{"formula": "hydroxylated monoclinic ZrO2(-111) (4.5 bridging OH per nm²) with adsorbed H2", "case": "intact molecule, surface coverage 0.75 nm^-2", "xc": "r2SCAN+rVV10", "shortest H_ads–Zr_surf bond distance [angstrom]": 2.58, "largest H-H bond length change upon adsorption [angstrom]": 0.010}